{"compound": "the reaction NiI2* → NiI* + I* on Al/Ni-terminated NiAl(110)", "method": "rev-vdW-DF2", "Ni-I distance in the transition state (breaking bond) [Å]": 3.15, "magnitude of the transition state's imaginary frequency (rigid slab) [cm-1]": 19, "net Bader charge on the adsorbate in the transition state [e]": -1.27, "zero-point correction to the forward barrier [eV]": -0.01}